AuCd2InS4 in I-42m | PBEsol | elastic constant C44 4.72 GPa | Poisson's ratio (Hill average) 0.436 | longitudinal speed of sound in a polycrystal 3.701 km/s | transverse speed of sound in a polycrystal 1.249 km/s | elastic Debye temperature 146.2 K
trigonal Pt₃Pd₂Cu in P3̄m1 | EAM (force field) | elastic constant C44 52.89 GPa | Poisson's ratio (Hill average) 0.382 | longitudinal speed of sound in a polycrystal 4.383 km/s | transverse speed of sound in a polycrystal 1.917 km/s | elastic Debye temperature 266.4 K
rhombohedral Cd₅Hg₂S₇ in R3m | PET-OMat-S (machine-learned potential) | elastic constant C44 15.28 GPa | Poisson's ratio (Hill average) 0.348 | longitudinal speed of sound in a polycrystal 3.764 km/s | transverse speed of sound in a polycrystal 1.817 km/s | elastic Debye temperature 204.3 K
Zn2PbSe4 in I-42m, on the lattice of Zn2SnSe4 | PBEsol (remark: doubtful: differences from other cells or methods may come from unequal k-meshes, smearings or other settings) | elastic constant C44 25.78 GPa
Ir4HgTl3 in P4/mmm | MACE-MPA-0 (machine-learned potential) | elastic constant C44 52.66 GPa | Poisson's ratio (Hill average) 0.396 | longitudinal speed of sound in a polycrystal 3.405 km/s | transverse speed of sound in a polycrystal 1.413 km/s | elastic Debye temperature 181.6 K
tetragonal CaHfN₂ in I4₁/amd | PET-MAD-S 1.6 (machine-learned potential) | elastic constant C44 19.03 GPa | Poisson's ratio (Hill average) 0.329
tetragonal MgMnSi in P4/nmm | r2SCAN (remark: doubtful) | elastic constant C44 49.30 GPa | orbital moment of the most magnetic element 0.021 μB | Poisson's ratio (Hill average) 0.199 | longitudinal speed of sound in a polycrystal 6.349 km/s | transverse speed of sound in a polycrystal 3.893 km/s | elastic Debye temperature 510.1 K
tetragonal TiWN in P4/nmm | SevenNet-l3i5 (machine-learned potential) | elastic constant C44 122.0 GPa | Poisson's ratio (Hill average) 0.313 | longitudinal speed of sound in a polycrystal 6.455 km/s | transverse speed of sound in a polycrystal 3.367 km/s | elastic Debye temperature 492.8 K
CoCu15 in P-6m2 | SevenNet-0 (machine-learned potential) | elastic constant C44 38.54 GPa | Poisson's ratio (Hill average) 0.368 | longitudinal speed of sound in a polycrystal 4.713 km/s | transverse speed of sound in a polycrystal 2.156 km/s | elastic Debye temperature 317.7 K
cubic Sc₂RuAu in Fm3̄m, on the lattice of Sc2RuPd | vdW-DF-C09 | elastic constant C44 71.53 GPa | Poisson's ratio (Hill average) 0.392 | longitudinal speed of sound in a polycrystal 4.864 km/s | transverse speed of sound in a polycrystal 2.048 km/s | elastic Debye temperature 270.8 K
tetragonal Ni₃Zn in I4/mmm | CHGNet 0.3.0 (machine-learned potential) | elastic constant C44 63.49 GPa | Poisson's ratio (Hill average) 0.386 | longitudinal speed of sound in a polycrystal 4.735 km/s | transverse speed of sound in a polycrystal 2.037 km/s | elastic Debye temperature 305.2 K
tetragonal Ti₈Mn₃Ag in P4/mmm | PET-OMat-S (machine-learned potential) | elastic constant C44 22.64 GPa | Poisson's ratio (Hill average) 0.369 | longitudinal speed of sound in a polycrystal 5.437 km/s | transverse speed of sound in a polycrystal 2.479 km/s | elastic Debye temperature 335.1 K
trigonal SrRu₂O₆ in P3̄1m | r2SCAN | elastic constant C44 39.66 GPa | Poisson's ratio (Hill average) 0.332 | longitudinal speed of sound in a polycrystal 5.478 km/s | transverse speed of sound in a polycrystal 2.750 km/s | elastic Debye temperature 384.3 K
tetragonal Pu₂Au₂In in P4/mbm | PET-OMat-S (machine-learned potential) (remark: not the ground state) | elastic constant C44 36.86 GPa | Poisson's ratio (Hill average) 0.356 | longitudinal speed of sound in a polycrystal 2.702 km/s | transverse speed of sound in a polycrystal 1.279 km/s | elastic Debye temperature 146.7 K
tetragonal Nb₇Sn in I4/mmm | MACE-MPA-0 (machine-learned potential) | elastic constant C44 34.16 GPa | Poisson's ratio (Hill average) 0.398 | longitudinal speed of sound in a polycrystal 5.161 km/s | transverse speed of sound in a polycrystal 2.123 km/s | elastic Debye temperature 270.4 K
tetragonal BeZn₃Se₄ in I4̄2m | PET-MAD-S 1.6 (machine-learned potential) | elastic constant C44 46.68 GPa | Poisson's ratio (Hill average) 0.268 | longitudinal speed of sound in a polycrystal 4.652 km/s | transverse speed of sound in a polycrystal 2.617 km/s | elastic Debye temperature 313.3 K
rhombohedral Ga₃Al₅Sb₇As in R3m | MACE-MPA-0 (machine-learned potential) | elastic constant C44 22.55 GPa | Poisson's ratio (Hill average) 0.290 | Vickers hardness (empirical estimate) 3.914 GPa | longitudinal speed of sound in a polycrystal 4.387 km/s | transverse speed of sound in a polycrystal 2.386 km/s | elastic Debye temperature 258.0 K
NbTi3P2 in I4mm | PET-OMat-S (machine-learned potential) | elastic constant C44 85.00 GPa | Poisson's ratio (Hill average) 0.266 | longitudinal speed of sound in a polycrystal 7.128 km/s | transverse speed of sound in a polycrystal 4.026 km/s | elastic Debye temperature 541.1 K
YNi2In in P63/mmc | MACE-MPA-0 (machine-learned potential) | elastic constant C44 39.47 GPa | Poisson's ratio (Hill average) 0.298 | longitudinal speed of sound in a polycrystal 4.084 km/s | transverse speed of sound in a polycrystal 2.190 km/s | elastic Debye temperature 276.3 K
hexagonal Cr₃AlN₂ in P6₃/mmc, on the lattice of Ti3AlN2 | SevenNet-l3i5 (machine-learned potential) | elastic constant C44 22.69 GPa | Poisson's ratio (Hill average) 0.389 | longitudinal speed of sound in a polycrystal 6.329 km/s | transverse speed of sound in a polycrystal 2.698 km/s | elastic Debye temperature 396.7 K
Nb2RuMo in P4/mmm | r2SCAN (remark: doubtful: differences from other cells or methods may come from unequal k-meshes, smearings or other settings) | elastic constant C44 78.93 GPa
tetragonal Ca₂CuGa₃Al₄ in P4̄m2 | PET-OMat-S (machine-learned potential) | elastic constant C44 22.23 GPa | Poisson's ratio (Hill average) 0.298 | longitudinal speed of sound in a polycrystal 4.992 km/s | transverse speed of sound in a polycrystal 2.677 km/s | elastic Debye temperature 329.6 K
cubic ZnPd₂In in Fm3̄m | vdW-DF-cx | elastic constant C44 58.68 GPa | Poisson's ratio (Hill average) 0.427
trigonal Zr₂TiVS₈ in P3̄m1 | SevenNet-0+D3(BJ) (machine-learned potential) | elastic constant C44 10.51 GPa | Poisson's ratio (Hill average) 0.263